We ran PBE on a two-dimensional structure of WZrTiS$_{6}$ and found that its vacuum work function is 5.51 eV.
We ran PBEsol on MoV3Se8 in C2/m and found that its shortest Se nearest-neighbour distance is 2.452 angstrom and its first-shell Se bond distance (max.) is 2.493 angstrom.
We ran LDA on PbTiCSn in Pmm2 (at 2 GPa) and found that its average volume per atom is 20.7 Å³ per atom.
We ran PBE+D3(BJ) on BiSb$_{3}$Se$_{2}$Te$_{4}$ in R3m and found that its average volume per atom is 30.2 Å³ per atom.
We ran PBEsol on alpha-PbO2-type tin(IV) oxide in Pbcn (-1% isotropic strain within the (010) plane) and found that its energy difference ΔE with respect to the unstrained lattice is 2.446 meV atom⁻¹ and its mean in-plane stress σ$_{∥}$ (positive = tensile) is -3.025 GPa.
When Pb$_{3}$ZrTi$_{2}$O$_{9}$ in Pm (uniaxial strain ε = -1% along [010]) is calculated with PBEsol, the energy difference ΔE with respect to the unstrained lattice is 0.598 meV atom⁻¹ and the uniaxial tensile stress (negative in compression) is -1.403 GPa.
We ran PBE+U on Li3TlCr2F12 in P-3 and found that its average volume per atom is 12.1 Å³ per atom.
When NbMo$_{3}$S$_{8}$ in Pmm2 is calculated with r²SCAN+rVV10 (remark: doubtful), the density of states within about 0.4 eV of the Fermi energy is 0.224 states/eV per atom.
When Hg6PAs in P-6m2 (at 2 GPa) is calculated with revPBE, the density of states within about 0.2 eV of the Fermi energy is 0.454 states/eV per atom.
When ZnSnO$_{2}$ in P4mm is calculated with vdW-DF-cx, the computed minimum direct band gap is 1.670 eV.
We ran MACE-MPA-0 (machine-learned potential) on strontium cerium oxide in P3m1 and found that its stiffness matrix element C11 is 144.6 GPa, its stiffness matrix element C12 is 115.2 GPa, its stiffness matrix element C13 is 62.58 GPa, its stiffness matrix element C33 is 111.2 GPa and its stiffness matrix element C44 is 52.15 GPa.
We ran r2SCAN on InCuO in C2/c (at p = 2.5 GPa) and found that its average volume per atom is 17.2 Å³ per atom.